Computed values

crystal, system, theory, remark, net Ru growth per cycle (100 °C) [atoms/nm²]
"thermal ALD of ruthenium films on Ru(0001) from RuOF4, with B2H6 as the second reactant", "doses: 10 Pa for 2 s then 100 Pa for 10 s, with 5 s purges", a mean-field microkinetic model on optB88-vdW//rev-vdW-DF2 (worse than guessing on published processes), "this model missed its lab check; no growth of Ru, with solid B2O3 favoured; that may be false, as this functional puts deposition too far uphill", 0.00